When an ordered monolayer of the sulfonic acid C6H6O3S (R-SO3H → RSO3* + H*, R = phenyl, H* on a surface anion) on bare monoclinic HfO2(001) (3.79 molecules per nm², 2 per cell) is calculated with r2SCAN+rVV10 on rev-vdW-DF2 geometries (remark: this kind of calculation missed its lab check; such changes were mostly too negative; the surface may rebuild to a lower form), the change in work function on coating (the step in the vacuum level, with no band bending) is -1.85 eV. When the gas-phase protolysis Pt(CH3)2(cod) + CH3SH → Pt(CH3S)(CH3)(cod) + CH4 (cod: 1,5-cyclooctadiene) is calculated with ωB97M-V//ωB97X-D3(BJ) (remark: this method missed its lab check on transition metals' reaction enthalpies), the reaction enthalpy at 298 K is -101.4 kJ/mol, the Gibbs energy of reaction at 100 °C and 1 bar is -88.0 kJ/mol, the Gibbs energy of reaction at 200 °C and 1 bar is -84.0 kJ/mol, the Gibbs energy of reaction at 300 °C and 1 bar is -79.9 kJ/mol and the Gibbs energy of reaction at 400 °C and 1 bar is -75.7 kJ/mol. We ran r2SCAN with half a core hole on an O atom (of a hydroxyl; neighbours Ga at 1.87 Å (which has 4 O), Ga at 1.91 Å (4 O); H at 1.009 Å; 1.01 Å from the defect) at interstitial H (charge +1; as a hydroxyl; nearest metals Ga at 2.4 Å, Ga at 2.5 Å, Ga at 2.5 Å, Zn at 3.0 Å and Ga at 3.1 Å) in amorphous Ga-Zn oxide (Ga:Zn = 5:1) (1 eV broadening, energy scale calibrated to ZnO's measured peak) (remark: not checked against measurements; a learned potential made the glass) and found that its peak cross-section of the O K-edge absorption (1st of 2 peaks) is 1.11 Mb and its peak cross-section of the O K-edge absorption (2nd of 2 peaks) is 1.80 Mb. We ran PBEsol on HSE06 geometries on a pair made of nitrogen replacing oxygen and carbon replacing oxygen (N_O–C_O) in m-zirconium(IV) oxide (charge +2, spin 1/2, on the O site with 3 Zr at a mean 2.09 Å and the O site with 3 Zr at a mean 2.09 Å, about C1 symmetry, nucleus: Zr with 5 O at 2.06 to 2.18 Å, 1 N at 2.28 Å and 1 C at 2.29 Å, 2.29 Å from the atom with the most spin) (remark: not checked against measurements) and found that its quadrupole coupling eQVzz/h of ⁹¹Zr is 31.8 MHz. When an adlayer of chd on Rh(100) (1.16 nm² cell, chd: 1,3-cyclohexadiene) is calculated with optB88-vdW//rev-vdW-DF2 (remark: not checked against measurements; lies above a mixture of thinner and denser layers in rev-vdW-DF2), the mean adsorption energy per adsorbate (negative if bound) (2.6 per nm²) is -2.04 eV. When the isolated Mn adatom on Zn(0001) at an A step (square microfacet) is calculated with r2SCAN+rVV10 (remark: the adatom is metastable, as it's lower once it enters or rearranges the surface), the distance to the nearest Zn atom (at the step's foot) is 2.62 Å, the Bader charge (at the step's foot) is 0.49 e and the magnitude of its Hirshfeld spin moment (at the step's foot) is 4.58 μB. We ran HSE06-D3//r2SCAN+rVV10 on SiH(NMe2)3 adsorbed on GaN(0001), with OH on three in four of the top Ga atoms and H2O on the rest (coverage 0.95 per nm², intact) (remark: not checked against measurements; the slab has an unscreened polarization field; the surface is metastable, as it has a lower form) and found that its adsorption energy (negative if bound) is -0.71 eV. When rocksalt-structured AlN with 37.5% of its cation sites taken by Mg and 12.5% by W (stress-free, one quasi-random Al24Mg18W6N48 cell) is calculated with LDA (remark: the same calculation in r2SCAN+rVV10 missed its lab check), the energy relative to the wurtzite phase is -113.1 meV per formula unit. We ran r2SCAN on the (110) surface of RuTi [Pm-3m] (17.3 Å slab, relaxed in the 1×1 cell, cut between atomic planes 2.17 Å apart, with Ru and Ti outermost on both sides, for the Ti atom 2.14 Å below the outermost atom) and found that its outward displacement from the bulk site is 0.03 Å, its lateral displacement from the bulk site is 0.00 Å, its Bader charge is 1.41 e and its shortest Ti-Ru distance is 2.516 Å. When aqueous [Ce(C2H5O7P2)(H2O)6] (dodecahedral, doublet, ligand bound by 2 phosphoryl O, protonated at alcohol O and phosphoryl O; ligand, in any protonation state: 1-hydroxyethane-1,1-diphosphonate) is calculated with B3LYP-D4/C-PCM with 12 explicit outer waters, the mean bond length from Ce to the ligand's phosphoryl O is 2.401 Å, the mean bond length from Ce to water is 2.623 Å, the number of hydrogen bonds donated to the outer waters is 9 and the number of hydrogen bonds accepted from the outer waters is 9. When Si/Ce co-doped tetragonal Hf0.5Zr0.5O2 (P42/nmc) with 3.12% Si and 3.12% Ce on the cation sites (stress-free, one quasi-random Hf15Zr15SiCeO64 cell) is calculated with r2SCAN+rVV10 (remark: this method missed its lab check; the tetragonal cell is distorted, and is tetragonal only on average), the energy relative to the polar Pca21 phase is -3.5 meV per formula unit. We ran HSE06-D3(BJ)//r2SCAN+rVV10 on the etch step (*Si)SiF3 + HCl(g) → *SiH + SiClF3(g) (HCl breaking the last Si-Si back bond; once the site has reacted with 2 HF) on (110) surface of silicon with every outermost atom terminated by a single hydrogen atom (1.25 nm² cell) (remark: r2SCAN+rVV10 missed its lab check on barriers; a lower path may exist; may include the relief of strain in an etched pit) and found that its reverse barrier (from the adsorbed products) is 4.80 eV. We ran r2SCAN+rVV10 on the reaction Si-N + CH3OH → Si-OCH3 + H-N of one molecule with one Si-N bond in Si2N2O (amorphous) (at one 1.74 Å bond picked for a low product, with the attacked Si bonded to 1 O and 3 N, and the leaving N to 3 Si at angles of 115° and 121° to the bond, with the molecule beside it, before it reacts) (remark: a learned potential made the glass; other bonds change too) and found that its Bader charge of the attacked Si is 3.09 e, its Bader charge of the leaving N is -2.28 e, its Bader charge of the molecule's O is -1.33 e and its Bader charge of the transferred H is 0.66 e. We ran HSE06 on r2SCAN geometries on an O atom (bonded to 3 In and 2 Zn at 1.95 to 2.48 Å) in amorphous In-Zn oxide (In:Zn = 1:2) (defect-free, quenched sample 7) (remark: such values missed their lab check; a learned potential made the glass) and found that its quadrupole coupling C_Q of ¹⁷O is 2.23 MHz. We ran r2SCAN ΔSCF on r2SCAN+rVV10 geometries on an F atom (in F5Mo; bonded to Mo, and to In of the surface; F-Mo 2.07 Å, F-surface In 2.17 Å) of reacted MoF6 (split into F5MoO (with O from the slab, on In) and F (on In)) on clean (111) facet of bixbyite-structured In2O3 (coverage 0.56 per nm²) (remark: its lab check passed, but had no case like this; other products may be lower) and found that its core-level F 1s binding energy (from the vacuum level of the adsorbate-free surface, calibrated to one measured line) is 690.17 eV. When Ge-doped InN (P63mc, 1.39% of In sites substituted, 4.5×10²⁰ cm⁻³) (periodic array of neutral dopants, at the undoped r2SCAN lattice, no spin-orbit coupling) is calculated with TASK on r2SCAN geometries (remark: the same calculation in HSE06 missed its lab check), the Fermi level above the valence band edge is 1.735 eV, the rise of the absorption edge is 1.256 eV, the optical effective mass of the electrons is 0.308 m_e and the unscreened plasma energy is 1.41 eV. When palladium replacing titanium (Pd_Ti) in tetragonal strontium titanium trioxide [I4/mcm, no. 140] (charge -1, spin 1/2, about C1 symmetry, nucleus: O with 1 Ti at 1.88 Å, 1 Pd at 2.01 Å and 4 Sr at 2.67 to 2.86 Å, 2.01 Å from the atom with the most spin) is calculated with r2SCAN on HSE06 geometries (remark: some of the distortion may be the host's own; in a test radical the isotropic part was over 25% off the all-electron value), the isotropic ¹⁷O hyperfine coupling a is -22.3 MHz and the axial ¹⁷O hyperfine coupling b (A∥ = a + 2b) is -3.19 MHz. When a pair made of sodium at an interstitial site and magnesium replacing silicon (Na_i–Mg_Si) in α-quartz silicon(IV) oxide (in its lowest form at each charge) is calculated with HSE06 (remark: the supercell may bias an open shell's anisotropy; depends on the cell's size; not checked against measurements), the transition level above the valence band top at a hydrostatic volume change of -1.5% (0/-1) is 2.214 eV, the transition level above the valence band top at a hydrostatic volume change of +1.5% (0/-1) is 2.225 eV, the transition level above the valence band top at +2% biaxial strain in the (001) plane (0/-1) is 2.196 eV, the transition level above the valence band top at -1% strain under uniaxial stress along [100] in the most favourable orientation (0/-1) is 2.226 eV and the transition level above the valence band top at +1% strain under uniaxial stress along [100] in the most favourable orientation (0/-1) is 2.213 eV. We ran HSE06 ΔSCF on r2SCAN+rVV10 geometries on a surface Al atom (bonded to F and 4 O, and to Cl of the adsorbate; 1.9 Å below the adsorbate-free surface's top heavy atom) beside intact adsorbed SiHCl3 on F-terminated amorphous Al2O3 (7.2 F nm⁻²) (coverage 0.90 per nm²) (remark: its lab check passed, but had no case like this; one small patch, and a learned potential made the glass; the surface is metastable, as it has a lower form; at best metastable, as a reacted form is lower) and found that its core-level Al 2p3/2 binding-energy shift (relative to the substrate's own line) is 0.73 eV. We ran HSE06 on r2SCAN geometries on an O atom (bonded to 2 Ga and 1 Zn; 3.47 Å from the defect) at interstitial H (charge +1; as a hydroxyl; nearest metals Ga at 2.4 Å, Zn at 2.6 Å, Ga at 2.7 Å, Zn at 2.9 Å and Ga at 3.1 Å) in amorphous oxide of Ga and Zn in the atomic ratio 1:1 (remark: such values missed their lab check; a learned potential made the glass) and found that its quadrupole coupling C_Q of ¹⁷O is 4.70 MHz. We ran r2SCAN on wurtzite CdSe (P63mc) with Al on 2.78% of the Cd sites (4.9×10²⁰ cm⁻³) (periodic array of neutral dopants, at the undoped r2SCAN+rVV10 lattice, no spin-orbit coupling) (remark: not checked against measurements) and found that its number of free electrons per dopant is 1. When the reaction Ir(EtCp)* → Ir* + (EtCp)* on Ir(100) is calculated with optB88-vdW//rev-vdW-DF2 (remark: the same calculation in rev-vdW-DF2 missed its lab check; DFT didn't follow the whole path), the activation barrier from the adsorbed reactant is 1.47 eV. We ran PBEsol on HSE06 geometries on an yttrium–oxygen divacancy (V_Y–V_O) in cubic yttrium sesquioxide (charge 0, spin 1/2, on the Y site with 6 O at a mean 2.28 Å, about C1 symmetry, nucleus: O with 3 Y at 2.14 to 2.19 Å, 3.27 Å from the atom with the most spin) (remark: this charge is never the stable one) and found that its isotropic ¹⁷O hyperfine coupling a is -3.19 MHz, its axial ¹⁷O hyperfine coupling b (A∥ = a + 2b) is -8.08 MHz, its quadrupole coupling eQVzz/h of ¹⁷O is -1.93 MHz and its net spin on the atom (in its Voronoi cell) is 0.056 electrons. We ran PBEsol on r2SCAN geometries on substitutional Sn on the Ti site in amorphous Ti47N33O20 (mean over sites) (remark: not checked against measurements; a learned potential made the glass) and found that its substitution energy (against bulk Sn and bulk Ti) is 5.39 eV. When the gas-phase protolysis TaH3Cp2 + PH3 → TaH2(PH2)Cp2 + H2 is calculated with PBE0-D3(BJ)//ωB97X-D3(BJ) (remark: the same calculation in ωB97M-V missed its lab check on transition metals' reaction enthalpies), the reaction enthalpy at 298 K is -23.8 kJ/mol. When the aqueous cleavage of the Si-H bond of Si(OSiH3)(SiH3)2-H (a cluster model of silicon's native oxide) by acid hydrolysis with H3O⁺ (3 further explicit waters, etchant at 1 mol/L, direct path with no adduct) is calculated with ωB97M-V/C-PCM//B3LYP-D4 (remark: this method missed its lab check; the change with temperature is unreliable; a structure keeps a stray imaginary mode; probably too high, as the hydronium must stay beside the bond), the log10 of the Eyring rate per bond in s⁻¹ (80 °C, 1 mol/L of etchant) is -8.5 and the log10 of the Eyring rate per bond in s⁻¹ (160 °C, 1 mol/L of etchant) is -6.4. We ran r2SCAN+rVV10 on rescaled rev-vdW-DF2 geometries on B diffusing outward at the Ni(111) surface in the ferromagnetic state (2.1 B atoms/nm², from its most stable site up to 2.15 Å deep to that on the surface) (remark: not checked against measurements) and found that its overall barrier (without zero-point energy) is 1.46 eV. We ran RPBE on r2SCAN geometries on W on Pd's site in Pd2Si [P-62m] (the lowest of the inequivalent sites) (remark: not checked against measurements) and found that its solution energy (against bulk W and bulk Pd) is 2.29 eV. We ran r2SCAN+rVV10 on ruthenium replacing lead (Ru_Pb) in rock-salt lead monosulfide (remark: the spin is unsure) and found that its unpaired electrons (charge +3) is 3, its unpaired electrons (charge +2) is 2, its unpaired electrons (charge +1) is 1, its unpaired electrons (charge 0) is 0.0, its local moment on the Ru atom (charge +3, in its PAW sphere) is 1.43 μB and its local moment on the Ru atom (charge +2, in its PAW sphere) is 1.13 μB. When the etch reaction ZrF4(s) + 3 Htfac(g) → ZrF(tfac)3(g) + 3 HF(g) (tfac = trifluoroacetylacetonate) of ZrF4 bulk phase [C2/c] is calculated with HSE06-D3(BJ)//r2SCAN+rVV10 (remark: only r2SCAN+rVV10 has a lab check's verdict), the overall reaction energy per atom removed is 2.04 eV. When ferroelectric t-PbTiO3(001) (P4mm) between (001)-oriented iridium plates with no voltage across them (16 cation planes thick, ending in TiO2 below and PbO above, fcc Ir strained to fit the film, abrupt single-domain model, polarized away from the top interface) is calculated with RPBE on r2SCAN+rVV10 geometries (remark: the same calculation in HSE06 missed its lab check; carriers spilled into the film in r2SCAN+rVV10, so barriers and fields reflect a pinned band edge, not the interface), the electron barrier (interface that the polarization points away from) is 0.61 eV, the electron barrier (interface that the polarization points toward) is -0.47 eV, the hole barrier (interface that the polarization points away from) is 1.11 eV and the hole barrier (interface that the polarization points toward) is 2.19 eV. When F-43m GaAs containing 6.9×10²⁰ cm⁻³ of B_Ga defects (3.12% of Ga sites) (periodic array of neutral dopants, at the undoped r2SCAN lattice, no spin-orbit coupling) is calculated with LAK on r2SCAN geometries (remark: the same calculation in HSE06 missed its lab check), the calculated change in the band gap on doping (between the host-like band edges) is -0.148 eV.